Computed values

ferroelectric lithium metatantalate (R3c, No. 161), Sr_Li defect | r²SCAN (remark: this charge state isn't settled) | shortest Sr–O bond length, q = 0: 2.26 Å | off-centre displacement of the Sr atom at charge 0: 0.45 Å